Calculated properties

- gaseous SnMe3Cl⁺, doublet, cation of: chlorotrimethyltin: ωB97X-D3(BJ) E_ZPE 2.929 eV
- amorphous indium zinc oxide with an atomic In:Zn ratio of 1:2, O atom (bonded to 2 In and 2 Zn; 3.84 Å from the defect) at interstitial H (charge +1; as a hydroxyl; nearest metals Zn at 2.3 Å, Zn at 2.4 Å, In at 2.4 Å, Zn at 2.4 Å and In at 2.8 Å): HSE06 on r²SCAN geometries (remark: such values missed their lab check; a learned potential made the glass) nuclear quadrupole coupling constant C_Q of ¹⁷O 1.38 MHz
- gaseous bis(trimethylsilyl)tellurium (Te(SiMe3)2), Si atom (bonded to 3 C and Te; one of 2 alike), isolated molecule: r²SCAN ΔSCF on r²SCAN+rVV10 geometries (remark: its lab check passed, but lacked some of these elements) Si 2p3/2 XPS binding energy on the vacuum scale with single-line experimental calibration 105.90 eV, Si 2p3/2 binding energy shift relative to Si bonded to 4 H in gas-phase SiH4 -1.20 eV, Si 2p3/2 CLS in the initial-state approximation, relative to Si bonded to 4 H in an isolated SiH4 molecule -0.02 eV, screening contribution to the Si 2p3/2 binding energy shift with respect to Si bound to 4 H atoms in gaseous SiH4 -1.18 eV
- dissociation of adsorbed Ru(acac)3 into adsorbed Ru(CH3C(O)CHC(CH2)O)(acac)2 and adsorbed H on Ru(10-11), acac: acetylacetonate: harmonic transition-state theory on RPBE//rev-vdW-DF2 (remark: the barrier may be far too high, as the path may not begin at the reactant's lowest pose) log10 of the reactive sticking probability at 300 °C -5.8
- SiOCH model surface of methylated a-SiO2 (2.8 Si-CH3/nm², 1.4 OH/nm²), butanoic acid adsorbed, 1.45 nm² cell: r²SCAN+rVV10 (remark: one patch of a glass that a learned potential made; the slab may have a lower form) shortest oxygen–hydrogen distance, from the molecule to the surface 1.73 Å, shortest hydrogen–oxygen distance, from the molecule to the surface 1.87 Å, net Bader charge of the adsorbed molecule 0.01 e
- In2O3 (amorphous), O atom (bonded to 3 In; to 4 In without the defect; 1.71 Å from the defect) at an O vacancy (charge +2; the missing O was bonded to 3 In; nearest metals In at 2.1 Å, In at 2.1 Å, In at 2.3 Å, In at 3.5 Å and In at 3.6 Å): DFT-r2SCAN (remark: not checked against measurements; a learned potential made the glass; includes a lasting rearrangement of the glass; without the cell's charged background, about 0.2 eV higher per unit of positive charge; with the core hole its sign may differ) initial-state O 1s binding energy relative to the average for oxygen in the defect-free film -0.16 eV, O 1s binding energy shift without final-state effects, relative to the same atom in the absence of the defect 0.05 eV
- clean Cu(111), Ta atom (bonded to 5 F, and to Cu of the surface) of intact adsorbed TaF5, coverage 1.14 per nm²: PBEsol ΔSCF on r²SCAN+rVV10 geometries (remark: not checked against measurements; less sure for a transition metal in a compound) ΔE_B(Ta 4f7/2) relative to Ta bound to 5 F in TaF5(g), with the adsorbate-free work function φ added to the Fermi-referenced E_B -4.08 eV
- a-Al2O3 (7.2 OH/nm²), surface O atom (bonded to H and 2 Al, and to Ta of the adsorbate; donating an H bond to O; 1.4 Å below the adsorbate-free surface's top heavy atom) beside intact adsorbed TaF5, coverage 0.90 per nm²: r²SCAN+rVV10 (remark: one small patch, and a learned potential made the glass; the surface is metastable, as it has a lower form; a bond of the surface opens) interatomic distance between bonded O and H atoms 0.99 Å, shortest O–Al bond 1.82 Å, longest O-Al bond distance 1.90 Å, surface–adsorbate O–Ta bond length 2.67 Å, H···O hydrogen-bond length (as donor) 1.79 Å